DFT results

| crystal | space group | system | theory | remark | result |
|---|---|---|---|---|---|
| MgBAsO5 | P21/c, #14 | - | DFT-r2SCAN | - | theoretical density 4.51 g/cm³; decomposition energy ΔEd (compound minus competing phases) 84 meV per atom; cohesive energy (E_coh) 5.25 eV/atom |
| chromium ruthenium indium germanide Cr3Ru2InGe | P4/nmm, #129 | - | DFT-r2SCAN | the magnetic order is undecided | magnetization M 0.00 μ_B/atom |
| Al2CuPN4 | I-42m, #121 | - | r2SCAN+rVV10 | - | cell volume per atom 9.9 Å3/atom |
| potassium niobium oxide KNb13O33 | Pmmm, #47 | - | DFT-r2SCAN | - | magnetization M 0.00 μ_B/atom |
| iridium zinc boride Ir8Zn24B | P-1, #2 | - | DFT-r2SCAN | - | cell volume per atom 13.6 Å3/atom |
| Ca2MgTeO6 | R3 | - | DFT-HSE06 | - | magnetization M 0.00 μ_B/atom |
| Nb-Os-Ir compound Nb3Os2Ir3 | P42/n, #86 | - | DFT-r2SCAN | - | modulus of rigidity (G) 136 GPa; Young's modulus 353 GPa |
| CaFe2AsN | Cmcm | - | DFT-r2SCAN | - | average surface energy of the equilibrium crystal shape 1.16 J/m^2; area fraction of the dominant facet family in the Wulff shape 68 %; flatness of the crystal's equilibrium form 1.06; elongation of the Wulff shape 1.47; degree of sphericity of the equilibrium crystal habit 0.89; energy of formation of a 5 nm nanocrystal -0.539 eV/atom |
| Ti6YLa5Sb6O36 | C2, #5 | (100) surface | DFT-r2SCAN | - | surface formation energy 1.23 J/m^2 |
| Fe-Co compound Fe7Co11 | P4/mmm, #123 | (001) surface | DFT-r2SCAN | - | O adsorption energy (r2SCAN) -0.96 eV |
| Ge2SeS3 | P42/nmc, #137 | - | r2SCAN+rVV10 | - | modulus of rigidity (G) 12 GPa; Young's modulus 30 GPa |
| Sc-Mg-Cu compound ScMgCu4 | F-43m, #216 | (100) surface | DFT-r2SCAN | - | WF 3.94 eV |
| Bi2TiO5 | P1 | - | DFT-r2SCAN | - | enthalpy of formation -2.06 eV/atom |
| scandium ruthenium bromide Sc4RuBr6 | Pbam, #55 | (110) surface | r2SCAN+rVV10 | - | surface formation energy 0.17 J/m^2 |
| GeSiSe4 | P-42m, #111 | orbitals: Ge Se Si | r2SCAN+rVV10 | - | calculated difference between the minimum direct gap and the fundamental band gap of the freestanding monolayer 0.15 eV; depth of the highest occupied state below the vacuum level in an isolated layer 5.02 eV; vacuum level difference across the freestanding monolayer 0.00 eV; calculated ΔEg (free-standing 1L − bulk) 0.62 eV; net magnetic moment per unit area of a freestanding monolayer 0 μB per nm² |
| sodium indium sulfide NaInS2 | R-3m, #166 | - | HSE06 with spin-orbit coupling | - | difference between the direct and fundamental band gaps (HSE06+SOC) 0.23 eV; spin–orbit lowering of the HSE06 gap Eg 0.00 eV |
| tantalum platinum gallium carbide Ta3PtGa2C | Fd-3m, #227 | - | DFT-r2SCAN | - | cell volume per atom 14.4 Å3/atom |
| Ga4Sc2AuAg2Li3O12 | C2/m, #12 | - | DFT-r2SCAN | - | theoretical density 6.32 g/cm³; cohesive energy (E_coh) 4.92 eV/atom |
| La3Dy3Cu2Si2S14 | P3 | - | DFT-HSE06 | 4f levels left out | calculated E_gap 2.65 eV |
| cerium silicide Ce4Si3 | I-43d, #220 | - | r2SCAN+rVV10 | the magnetic order is undecided | magnetization M 0.57 μ_B/atom |
| N2O5S2F4 | P1, #1 | - | DFT-HSE06 | - | calculated E_gap 6.72 eV |
| Co-Cr-Al compound Co2CrAl | Fm-3m, #225 | - | DFT-r2SCAN | - | cell volume per atom 11.4 Å3/atom |
| manganese rhodium germanide MnRhGe | Ima2, #46 | - | DFT-r2SCAN | - | modulus of rigidity (G) 63 GPa; Young's modulus 167 GPa |
| Tb2MgZrO6 | P21/c | - | r2SCANh | - | enthalpy of formation -3.66 eV/atom |